Simulation summary

Within DFT (r2SCAN), an O atom (bonded to 1 In, 1 Ga and 2 Zn; 3.08 Å from the defect) at interstitial H (charge -1; as H on metal; nearest metals Zn at 1.6 Å, Zn at 1.7 Å, In at 2.6 Å, Ga at 2.9 Å and Zn at 3.2 Å) in amorphous In-Ga-Zn oxide (In:Ga:Zn = 2:1:1) (remark: not checked against measurements; a learned potential made the glass; usually not the lowest form at this charge; includes a lasting rearrangement of the glass; without the cell's charged background, about 0.2 eV higher per unit of positive charge; with the core hole its sign may differ) is found to have an initial-state ΔBE(O 1s) vs. the O mean in the defect-free film of 0.19 eV and an O 1s binding energy shift without final-state effects, relative to the same atom in the absence of the defect of 0.28 eV.

the gas-phase dissociative ionization e⁻ + MoO2Cl(NMe2) → MoO2(NMe2) + Cl⁺ + 2 e⁻ was studied in r2SCAN-D4//ωB97X-D3(BJ) (remark: not checked against measurements), where its 0 K thermochemical threshold energy equals 17.51 eV.

fluorine incorporated in place of oxygen in the amorphous In$_2$O$_3$ network (average over sites) was studied in DD-PBE0 (remark: a learned potential made the glass; not checked against measurements; some sites trap no further electrons; some of its traps are shallow in r2SCAN, and may ionise in a larger cell), where its trap depth E$_c$ − E$_t$ (+1/-1) equals -0.92 eV.

A Si atom (in C2H7NSi; bonded to H and N, and to 2 O of the surface) of the adsorbed product of the step O-H* + O-SiH(NMe2)2* → (O)2SiH(NMe2)* + HNMe2 (earlier: SiH(NMe2)3 binds at O-H and loses NMe2 as HNMe2) on OH-terminated amorphous SiO$_2$ (4.1 OH nm⁻²) (0.69 nm⁻² coverage) was studied in r2SCAN ΔSCF on r2SCAN+rVV10 geometries (remark: not checked against measurements; one small patch, and a learned potential made the glass; the surface is metastable, as it has a lower form; the product may have lower forms), where its core-level Si 2p3/2 binding-energy shift (relative to Si bonded to H and 3 N in gaseous SiH(NMe2)3) equals 1.63 eV, its initial-state part of the Si 2p3/2 shift (relative to Si bonded to H and 3 N in gaseous SiH(NMe2)3) equals 1.98 eV and its final-state (screening) part of the Si 2p3/2 shift (relative to Si bonded to H and 3 N in gaseous SiH(NMe2)3) equals -0.35 eV.

the nonpolar orthorhombic Pbcn polymorph of HfO$_2$ in which Al occupies 3.12% of the metal positions and F occupies 1.56% of the anion positions (stress-free, Hf$_{31}$AlO$_{63}$F SQS supercell, one configuration) was studied in r2SCAN+rVV10 (remark: not checked against measurements), where its ΔE vs. Pca2_1 equals 51.9 meV per formula unit.

Within ωB97X-D3(BJ), gaseous B(CH2Ph)Cl2 (name: (benzyl)dichloroborane) is found to have a net Hirshfeld charge on the B atom of 0.17 e, a Hirshfeld charge on the benzyl ligand of -0.03 e and a Hirshfeld charge on each Cl atom of -0.07 e.

Within optB88-vdW//rev-vdW-DF2, PF* on Ni/Si-terminated NiSi(111) (remark: the same calculation in rev-vdW-DF2 missed its lab check) is found to have an E$_{form}$ (ref. HF(g), PH$_3$(g), H$_2$(g)) of -1.24 eV.

Within ωB97X-D3(BJ), gaseous CrI⁺ (quintet, cation of: chromium monoiodide) is found to have a ZPVE of 0.017 eV and a vibrational frequency (harmonic) of 271 cm^-1.

the gas-phase reaction Hf(CH3O)(MeCp)2(CH3) + cyclo[NHSiH2NHSiH2] → Hf(cyclo[NSiH2NHSiH2])(CH3O)(MeCp)(CH3) + MeCpH (second reactant: a molecular model of a silazane ring of two Si; surface modeled: silicon nitride; MeCpH: 1-methylcyclopentadiene) was studied in ωB97M-V//ωB97X-D3(BJ) (remark: not checked against measurements; a structure keeps a stray imaginary mode), where its enthalpy of the singlet transition state relative to the separated reactants at 298 K equals 110.4 kJ/mol.

Within r2SCAN+rVV10, the etch step Cl2(g) → 2 Cl (each on 3 W) (Cl2 breaking its Cl-Cl bond) on bare WC(0001), ending in W (lateral cell area of 0.88 nm²) (remark: not checked against measurements) is found to have a reaction energy with the separated reactants as the zero of energy of -6.23 eV.

The initial uptake of trimethylaluminium after the inhibitor bis(dimethylamino)dimethylsilane (100 Pa; a full layer wherever it stays) on clean Cu(111) vs. amorphous SiO$_2$ with 4.1 OH/nm² (at 10 Pa precursor) was studied in transition-state theory on rev-vdW-DF2//r2SCAN+rVV10 (no better than guessing on published processes) (remark: this method missed its lab check on sticking probabilities; first steps on ideal surfaces, not a film's selectivity; one patch of a glass that a learned potential made; the limits are for a further step that takes 1 s or no time; the slab has a lower form; this approach missed its lab check on selectivity; uptake on Cu(111) may be too high; uptake on SiO2 is rough), where its lower bound on the uptake rate on Cu(111) relative to that on SiO$_2$ at 150 °C, as log10 equals 0.8, its lower bound on the uptake rate on Cu(111) relative to that on SiO$_2$ at 250 °C, as log10 equals 0.9, its upper limit of the log10 uptake-rate ratio Cu(111)/SiO$_2$ at 150 °C equals 8.4 and its upper limit of the log10 uptake-rate ratio Cu(111)/SiO$_2$ at 250 °C equals 7.8.

Within DFT (LDA), gadolinium- and silicon-doped Pca2_1 ZrO$_2$ with the two dopants on 6.25% and 3.12% of the cation sites respectively and 1.56% of the O sites vacant for charge compensation (fully relaxed, one Zr$_{29}$Gd$_2$SiO$_{63}$ SQS, uniform shift-across (SA) switching path through Pbcm, O passing through the cation planes) (remark: the same calculation in r2SCAN+rVV10 missed its lab check; real films switch at far lower fields) is found to have an intrinsic coercive field from max. dE/dP along the path, forward switching of 18.8 MV/cm and an E$_c$,int from the path's maximum slope, backward direction of 17.2 MV/cm.

Within PBEsol on r2SCAN+rVV10 geometries, perovskite-phase SrTiO$_3$ with Ba occupying 1 of the Sr sites in 4 formula units ((111) film clamped to the lattice of SrRuO3, space group Pm, pseudocubic axes a ≤ b ≤ c) (remark: not checked against measurements; for one orientation of the dopants) is found to have a mean Born dynamical charge of barium in the a direction of 2.74 e, an average Born effective charge of Ba along the b axis of 2.77 e, a site-averaged BEC of Ba along c of 2.77 e, a mean Born dynamical charge of strontium in the a direction of 2.57 e, an average Born effective charge of Sr along the b axis of 2.57 e and a site-averaged BEC of Sr along c of 2.57 e.

Within r2SCAN with semicore states, an O atom (bonded to 1 In, 1 Ga and 1 Zn at 1.82 to 2.11 Å) (the lower in coupling of 2 such) in amorphous InGaZnO4 of low density (5.24 g/cm³) (defect-free, quenched sample 1) (remark: such values missed their lab check; a learned potential made the glass) is found to have an oxygen-17 quadrupolar coupling C_Q of 4.60 MHz.

Pca2₁ Hf$_{0.5}$Zr$_{0.5}$O$_2$ with 9.38% Ti on the cation sites (zero external stress, one Zr$_{15}$Hf$_{14}$Ti$_3$O$_{64}$ SQS supercell, one domain, index 1 for the long axis and 3 for the polar axis, pointing along P relative to fluorite) was studied in r2SCAN+rVV10 (remark: not checked against measurements), where its piezoelectric coefficient d$_{33}$ equals -4.1 pm/V, its piezoelectric coefficient d$_{31}$ equals -11.6 pm/V, its piezoelectric coefficient d$_{32}$ equals -3.2 pm/V, its piezoelectric coefficient d$_{15}$ equals -7.0 pm/V, its piezoelectric coefficient d$_{24}$ equals 5.9 pm/V and its d33,f piezo coefficient of a clamped thin film (c-axis direction) equals -6.80 pm/V.

amorphous In-Ga-Zn oxide (In:Ga:Zn = 1:3:6) (defect-free, quenched sample 2) was studied in r2SCAN ΔSCF (remark: such values missed their lab check; a learned potential made the glass), where its change in mean BE(O 1s) − mean BE(In 3d) vs. crystalline In$_2$O$_3$ equals 0.21 eV, its shift in mean XPS binding energy difference (O 1s − Ga 2p), referenced to crystalline β-phase Ga$_2$O$_3$ equals -0.16 eV and its change in mean BE(O 1s) − mean BE(Zn 2p) vs. crystalline ZnO equals -0.25 eV.

antipolar orthorhombic HfO$_2$ (space group Pbca) in which cerium substitutes for 6.25% of the cations by filling consecutive cation layers one at a time (layers normal to b of the polar phase) (Hf$_{30}$Ce$_2$O$_{64}$ supercell, zero stress) was studied in DFT (r2SCAN) (remark: not checked against measurements), where its computed E$_g$ (counting any defect levels) equals 2.48 eV.

The reaction [C2H3O2]* + TiCl4 → Cl* + [C2H3O2]TiCl3 at a full inhibitor layer of acetic acid (bound by AcOH + NH2* → C2H3O2* + NH3; 4.3 per nm²) on non-crystalline Si$_3$N$_4$ with 4.3 surface NH$_2$ and 4.3 surface NH per square nanometer (lateral cell area: 1.16 nm²) was studied in rev-vdW-DF2//r2SCAN+rVV10 (remark: not checked against measurements; its edge-sharing tetrahedra may be unusually reactive; one patch of a glass that a learned potential made; the slab has a lower form), where its transition-state energy relative to the separated reactants equals 0.68 eV, its energy barrier with respect to the adsorbed state equals 1.47 eV and its reaction energy to the fully separated products, referenced to the separated reactants equals 0.32 eV.

single Ru atom on freestanding 1H-MoTe$_2$ monolayer with an Te divacancy formed by removing the top and bottom Te atoms of one column (adatom binding site, substrate supercell of 61 atoms) was studied in r2SCAN+rVV10, where its HOMO energy referenced to vacuum at the atom-bearing face equals -5.04 eV and its ε$_{LUMO}$ relative to E$_{vac}$ on the atom's side equals -4.19 eV.

gaseous MoOCl(OtBu)⁻ (doublet, anion of: (tert-butoxo)chlorooxomolybdenum) was studied in r2SCAN-D4//ωB97X-D3(BJ), where its ΔE$_{elec}$ (quartet − doublet) equals 0.18 eV.

A freestanding 1.12-nm-thick (110)-oriented thin film of Mo (Im$\bar{3}$m, No. 229) (5 layers of atoms, upper face decorated with ordered chlorine adatoms at an areal density of 7.1 nm⁻²) was studied in DFT (r2SCAN), where its relaxed d_1,2 (top layer = 1) equals 2.163 Å, its relaxed d_2,3 (top layer = 1) equals 2.245 Å and its relaxed d_3,4 (top layer = 1) equals 2.244 Å.

Within ωB97M-V//ωB97X-D3(BJ), removal of one neutral CO fragment from the free Ru(C$_2$H$_4$)(CO)$_2$⁻ ion to leave Ru(C$_2$H$_4$)(CO)⁻ (remark: not checked against measurements) is found to have a dissociation energy at 0 K of 2.14 eV.

Within DFT (r2SCAN), w-GaN:Sc with Sc at 41.7% of cation sites ((0001) film, 0% biaxial strain, one Ga$_{28}$Sc$_{20}$N$_{48}$ SQS) (remark: not checked against measurements) is found to have a static dielectric constant in the c-plane, strain-clamped of 10.94 and an ε$_∥$(0) for E ∥ c at fixed strain of 13.78.

Within optB88-vdW//rev-vdW-DF2, SiHI$_3$ adsorbate on Mo$_3$Si(110), Si-terminated (remark: the same calculation in rev-vdW-DF2 missed its lab check on binding energies) is found to have an adsorption Gibbs free energy ΔG$_{ads}$(T, p) at T = 200 °C and p = 10 Pa, harmonic approximation of -0.95 eV, an adsorption Gibbs free energy ΔG$_{ads}$(T, p) at T = 300 °C and p = 10 Pa, harmonic approximation of -0.69 eV and an adsorption Gibbs free energy ΔG$_{ads}$(T, p) at T = 400 °C and p = 10 Pa, harmonic approximation of -0.42 eV.